Calculated properties

Formula, Symmetry, Case, Theory, Result
CuAlGeTe4, I-4, -, r2SCAN+rVV10, "τ_4ph⁻¹/τ_tot⁻¹ for heat-carrying modes (r2SCAN-BTE, T = 300 K) 9 %; maximum directional lattice thermal conductivity at room temperature from the Boltzmann transport equation with r2SCAN 5.62 W/(m K)"
K3AgO2, Ibam, temperature: 300, r2SCAN, "τ_4ph⁻¹/τ_tot⁻¹ for heat-carrying modes (r2SCAN-BTE, T = 300 K) 13 %; mean free path above which phonons carry half of the heat at room temperature (Boltzmann transport, r²SCAN) 6.8 nm"
TiP2S6, Fdd2, temperature: 300, r2SCAN+rVV10, "τ_4ph⁻¹/τ_tot⁻¹ for heat-carrying modes (r2SCAN-BTE, T = 300 K) 14 %; mean free path above which phonons carry half of the heat at room temperature (Boltzmann transport, r²SCAN) 32.6 nm"
LiLaOI2, P4/nmm, temperature: 300, r2SCAN+D4, "τ_4ph⁻¹/τ_tot⁻¹ for heat-carrying modes (r2SCAN-BTE, T = 300 K) 13 %; mean free path above which phonons carry half of the heat at room temperature (Boltzmann transport, r²SCAN) 13.5 nm"
delafossite CuScO2, R-3m, temperature: 300, r2SCAN, "τ_4ph⁻¹/τ_tot⁻¹ for heat-carrying modes (r2SCAN-BTE, T = 300 K) 18 %; mean free path above which phonons carry half of the heat at room temperature (Boltzmann transport, r²SCAN) 88.7 nm; lattice thermal conductivity enhancement on isotopic purification at room temperature (r2SCAN) 2.0 %"
KTa(BO3)2, R-3, temperature: 300, r2SCAN, "τ_4ph⁻¹/τ_tot⁻¹ for heat-carrying modes (r2SCAN-BTE, T = 300 K) 20 %; mean free path above which phonons carry half of the heat at room temperature (Boltzmann transport, r²SCAN) 12.1 nm"
delafossite CuCoO2, R-3m, temperature: 300, r2SCAN, "τ_4ph⁻¹/τ_tot⁻¹ for heat-carrying modes (r2SCAN-BTE, T = 300 K) 12 %; mean free path above which phonons carry half of the heat at room temperature (Boltzmann transport, r²SCAN) 138.4 nm"
OsSb2, Pnnm, temperature: 300, r2SCAN, "τ_4ph⁻¹/τ_tot⁻¹ for heat-carrying modes (r2SCAN-BTE, T = 300 K) 6 %; mean free path above which phonons carry half of the heat at room temperature (Boltzmann transport, r²SCAN) 62.7 nm"